First-principles data

1. Ru on N's site in free-standing monolayer h-BN: dielectric-dependent range-separated hybrid r2SCAN favoured charge state q for E$_{F}$ in the middle of the gap 0.00 e, most positive stable charge state 1 e, stable charge state, min. -1 e